{"compound": "Be5Se4S", "space_group": "#156", "method": "r2SCAN+rVV10", "mean atomic volume [Å3/atom]": 16.5}
{"compound": "BaZr2Ti4O13", "space_group": "C2/m", "method": "r2SCANh", "formation enthalpy [eV/atom]": -3.32}